GGA-PBEsol predicts that migration of interstitial N along the Σ5 (210) symmetric tilt grain boundary about [001] in CsCl-structured RuAl (remark: not checked against measurements) has an energy of the defect at the boundary minus that of the same defect in bulk RuAl of -0.16 eV.